Simulation summary

Q: What does ωB97M-V/SMD//B3LYP-D4 give for the second intermediate in the aqueous cleavage of the Ge-Ge bond of Ge(OH)3-GeH3 (a cluster model of germanium) by NH2O⁻ (3 further explicit waters, etchant at 1 mol/L, associative path; at this point: with the bond broken and a new group on the center)?
A: The intrinsic atomic orbital charge on the central Ge is 1.76 e and the intrinsic atomic orbital charge on the leaving Ge is -0.38 e.

Q: What does HSE06 hybrid DFT give for H_O in an amorphous HfO<sub>2</sub>/amorphous SiO<sub>2</sub> stack between TiN(001) electrodes with 1.7 excess O per nm² (interface 2 (electrode/a-SiO<sub>2</sub>), 2.1 Å from the electrode's outer plane, site bound to 1 Si + 1 Ti, 8.6×10¹³ /cm²) (remark: one site in one model)?
A: The number of Bader electrons that the electrode gains from the defect is 0.53 and the Bader charge of the H atom is -0.72 e.